Computed values

| crystal | symmetry | case | method | remark | result |
|---|---|---|---|---|---|
| Al₂MoO₆ | P4₂/mnm, tetragonal | - | PBEsol | - | theoretical least direct gap 0.85 eV |
| Ti₂MnFe | Fm3̄m, cubic | (211) facet | r2SCAN | - | surface energy 2.20 J/m2 |
| NiSn₂ | Fm3̄m, cubic | - | r2SCAN | - | formation energy -0.13 eV/atom |
| P₂O₅ | P4₁2₁2, tetragonal | (100) facet | r2SCAN | - | ionization potential 9.82 eV |
| Bi23MoSbAs7Te24 | Cm | (201) surface | r2SCAN+rVV10 | - | surface energy 0.34 J/m2 |
| Gd₈RhTa₇O₃₂ | C2, monoclinic | - | r2SCAN | - | density 8.61 g/cm³; energy above competing phases 22 meV/atom; cohesive energy 7.15 eV/atom |
| Sc₂Ti₆N₇ | Fm3̄m, cubic | (100) facet | PBEsol | - | surface energy 1.62 J/m2 |
| La₂SnS₅ | Pbam, orthorhombic | - | r2SCAN+rVV10 | - | density 5.14 g/cm³; energy above competing phases -30 meV/atom; cohesive energy 5.24 eV/atom |
| NbGaGe | Cmcm, orthorhombic | (010) facet, sites: 2 | RPA, on RPBE's structures | - | adsorption energy of CO in the RPA -0.97 eV |
| NdRuSiF | P4/nmm, tetragonal | - | r2SCAN | - | volume 17.1 Å³/atom |
| AcAlO₃ | Pm3̄m, cubic | - | r2SCAN | - | theoretical band gap 4.73 eV |
| LaI₂Cl | Cmcm, orthorhombic | - | r2SCAN+rVV10 | - | shear modulus 10 GPa; Young's modulus 25 GPa |
| YAgO₂ | R3̄m, rhombohedral | - | r2SCAN | - | magnetic moment 0.00 μB/atom |
| Ca₂LaSbO₆ | P2₁/c, monoclinic | - | r2SCAN, harmonic | - | lowest optical phonon at Γ (negative if imaginary) by r2SCAN 50 cm⁻¹; highest phonon at Γ without the LO shift by r2SCAN 693 cm⁻¹; lowest phonon among the waves that double the cell (negative if imaginary) by r2SCAN -67 cm⁻¹; most imaginary phonon (negative, or 0 if there is none) by r2SCAN -67 cm⁻¹; top of the phonon spectrum by r2SCAN 704 cm⁻¹ |
| NaNi₂CoO₆ | Cm, monoclinic | (001) facet, no spin | r2SCAN+U+rVV10 | may be polar | surface energy 1.12 J/m2 |
| LiPt₁₄TcO₁₆ | P1̄, triclinic | - | r2SCAN | the magnetic order is undecided | magnetic moment 0.12 μB/atom |
| ScZr₂B₆ | R3̄m, rhombohedral | - | r2SCAN | - | volume 10.2 Å³/atom |
| defect pyrochlore Pb₄Ru₄O₁₃ | - | - | r2SCAN, by a search for non-collinear orders | - | net moment with spins free to turn 0.00 μB per formula unit |
| AuGa | Pnma, orthorhombic | - | r2SCAN | - | formation energy -0.22 eV/atom |
| inverse spinel MgGa₂O₄ | P4₁22, tetragonal | (110) facet | r2SCAN | - | ionization potential 6.60 eV |
| TiTaVCo₃Sn₂Bi | Cm, monoclinic | - | PBEsol | - | magnetic moment 0.00 μB/atom |
| Fe2CoIr | Fm-3m | - | r2SCAN | - | magnetic moment 2.31 μB/atom |
| LiFeO₂ | P6₃mc, hexagonal | (101̄0) facet | r2SCAN | - | ionization potential 4.29 eV |
| CdAl₂O₄ | Pnma, orthorhombic | - | r2SCAN | - | density 5.82 g/cm³; energy above competing phases 51 meV/atom; cohesive energy 5.47 eV/atom |